When NbSiC2 (P63mc, no. 186) is calculated with MACE-MPA-0 (machine-learned potential), the lowest optical-branch frequency at the BZ center (negative for an imaginary mode) is 70.96 cm-1.

We ran DFT-PBEsol on LiTlIn2C2 (P-6m2) and found that its lowest optical-branch frequency at the BZ center (negative for an imaginary mode) is 28.15 cm-1.

When Ge2SbGaTe5 (P3m1) is calculated with DFT (r2SCAN) (remark: doubtful: it includes the strain energy of another functional's geometry), the formation enthalpy is -0.09 eV per atom.

When TaPBr (P-3m1, no. 164) is calculated with PBE+D3(BJ), the calculated band gap is 0.00 eV.

When orthorhombic ZnSiN2 (Pna21, no. 33) is calculated with DFT (LDA), the formation enthalpy is -1.35 eV per atom.

When MgZnO2 (Cm) is calculated with DFT-PBE, the unit-cell edge length a is 11.87 Å, the unit cell dimension b is 3.303 Å, the unit-cell edge length c is 5.677 Å, the theoretical density is 4.116 g/cm³, the average nearest-neighbor distance is 1.989 Å and the interaxial angle β in the conventional cell is 118.1 degrees.

When Cd2MgZnS2Se2 (Fmm2, no. 42) (ε_[010] = -1.6%, uniaxial) is calculated with DFT-PBE, the calculated band gap is 1.29 eV.

When InGa7PAs7 (Cm, no. 8) is calculated with DFT-PBE, the formation enthalpy is -0.32 eV per atom.

When intermetallic TiW (Cmmm, no. 65) (+0.8% biaxial strain parallel to (010)) is calculated with DFT-PBE, the largest W–ligand distance in the first coordination shell is 2.770 Å and the ε_⊥ (normal to the (010) plane) is -0.706 %.

When Li2H2SeO5 (P21, no. 4) (ε_[001] = -2.4%, uniaxial) is calculated with DFT-PBEsol (remark: doubtful), the m_h* (harmonic average over directions) is 5.965 m₀.

When 1T-HfSe2 (uniaxially strained by -1.5% along [11-20], zero transverse strain) is calculated with PBE+D3(BJ), the E_strain is 2.525 meV per atom and the uniaxial normal stress (compression negative) is -1.908 GPa.

When Fe6TeSe5 (R3, no. 146) is calculated with RPBE, the largest local magnetic moment (spin contribution) is 2.820 μ_B.

In experiments on Ag2ZnGeS4 (I-42m), the band gap is 2.5 eV (tetragonal). We ran HSE06@PBE on stannite-type Ag2ZnGeS4 and found that its calculated band gap is 1.66 eV.

We ran DFT (r2SCAN) on Bi-II and found that its density of states within about 0.4 eV of the Fermi energy is 0.539 states/eV per atom.

When InGaAl2N4 (Cm) (-2.4% uniaxial strain along [010]) is calculated with DFT-PBEsol, the lowest optical-branch frequency at the BZ center (negative for an imaginary mode) is 109.7 cm-1, the average electronic part of the relative permittivity is 5.595 and the long-wavelength refractive index n_∞ averaged over polarisation directions is 2.365.

We ran DFT-PBEsol on YTlBr4 (Cmmm) (+0.75% uniaxial strain along [001]) and found that its mean atomic volume is 37.7 Å³/atom.